Simulation summary

r2SCAN meta-GGA predicts that AuCr4S8 (No. 216) has a density of states at the Fermi energy of 0.45 per eV per atom.
r2SCAN+rVV10 predicts that CaSn3I8 (No. 166) has a dNN(Ca–I) of 3.13 angstrom and a dNN(Sn–I) of 3.18 angstrom.
r2SCAN meta-GGA gives AgMgPO4 (I-4) an effective mass of conduction electrons within the a–b plane of 0.51 m₀ and an electron effective mass along the c axis of 0.52 m₀.
r2SCAN+U predicts that CrPaGe2O8 (No. 119) has a net spin moment of 0.00 Bohr magnetons per atom.
r2SCAN+rVV10 gives Ba2AgAu3Bi4 (No. 115) a product of resistivity and electron mean free path along the least favourable axis of 66.6 ×10⁻¹⁶ Ω m².
r2SCAN meta-GGA gives Zr5PtSb3 (No. 193) a mean atomic volume of 21.3 A^3/atom.
r2SCAN+U gives V4O7F5 (No. 1) a V 3d electron count per atom (filled states) of 2.8, an occupied V 3d band center relative to the valence band maximum of -4.25 eV, an O 2p electron count per atom (filled states) of 4.6, an occupied O 2p band center relative to the valence band maximum of -3.27 eV, a F 2p electron count per atom (filled states) of 5.6 and an occupied F 2p band center relative to the valence band maximum of -4.96 eV.
r2SCAN+rVV10 gives GeS (No. 51) a lightness (L*) of 52, a CIELAB a* of 3, a yellowness (b*) of -1 and a CIELAB chroma of 3.
r2SCAN+rVV10 gives YCu2ScTe4 (No. 10) an electron effective mass for density of states calculations of 0.39 m₀, a 300 K effective density of conduction-band states NC of 6e+18 per cm³, an energy separation to the next conduction band of 0.35 eV, a mh of 0.37 m₀, a hole density-of-states effective mass of 0.68 m₀ and a valence band effective density of states Nv at room temperature of 1.4e+19 per cm³.
r2SCAN+rVV10 gives SrLa5Te8 (No. 82) a dNN(La–Te) of 3.25 angstrom and a dNN(Sr–Te) of 3.29 angstrom.
r2SCAN+rVV10 gives RbCrP2Se4S3 (C2) a convex hull distance ΔE_hull of 3 meV atom⁻¹, a cohesive energy of the solid of 3.49 eV/atom and a density of 3.59 g/cm3.
r2SCAN meta-GGA predicts that V6RhAs (No. 200) has a density of states at the Fermi energy of 1.27 per eV per atom.